DFT results

Within SCAN, ordered Sn0.5Si0.25Ge0.25O2 (Pmmm) (remark: doubtful: the cell and its end members may not have kept one structure) is found to have an energy of mixing ΔE_mix (reference states: SnGeO4 and SnSiO4, both in space group Pmmm) of -1.951 meV atom⁻¹.